Simulation summary

Formula	Case	Functional	Remark	E_seg at the most stable segregation site, relative to a substitutional site in bulk NiAl (negative if bound) [eV]
substitutional Ag on the Ni site at the Σ3 (111)[1-10] symmetric tilt grain boundary of CsCl-type NiAl	one solute atom per 0.57 nm²	r2SCAN meta-GGA	not checked against measurements	-0.32